Calculated properties

When Hf$_{2}$Ir$_{2}$Zn (space group P4/mbm) (at the lattice parameters of Hf$_{2}$Co$_{2}$Zn) is calculated with r²SCAN, the theoretical band gap is 0.00 eV.

We ran r2SCANh on Cd$_{3}$PbS$_{3}$Se (space group Amm2) and found that its theoretical band gap is 1.66 eV.

When La$_{3}$CuZrS$_{7}$ (space group P6$_{3}$) (biaxially strained by +1.2% in the (10-10) plane) is calculated with GGA-PBEsol, the theoretical band gap is 1.80 eV.

When RbKZrCl$_{6}$ (space group I-4) is calculated with LDA, the theoretical band gap is 3.53 eV.

We ran HSE on CoIn2Ni2 (space group I4mm) and found that its theoretical band gap is 0.00 eV.

We ran PBEsol+DMFT on Mo2CoGe (space group F-43m) (on the lattice of Fe2CoGe) and found that its theoretical band gap is 0.00 eV.

When Ti$_{3}$MoAl$_{2}$ (space group P4/mmm) (pressure: 2 GPa) is calculated with r²SCAN, the theoretical band gap is 0.00 eV.

When Fe$_{2}$Ru$_{9}$Ag (space group P4/mmm) is calculated with r²SCAN (remark: doubtful), the theoretical band gap is 0.00 eV.

When RbInBiH (space group P3m1) (at the lattice parameters of CsInBiH) is calculated with r2SCANh (remark: doubtful), the theoretical band gap is 0.52 eV.

We ran HSE12 on XeC$_{2}$O$_{4}$F$_{2}$ (space group C2/m) (biaxially strained by -1.5% in the (100) plane) and found that its theoretical band gap is 5.33 eV.

We ran HSE on CsKI$_{2}$O$_{6}$ (space group Pm) (biaxially strained by -0.75% in the (001) plane) and found that its theoretical band gap is 4.12 eV.

When IrIn4 (space group Im-3m) (on the lattice of FeIn4) is calculated with HSEsol, the theoretical band gap is 0.00 eV.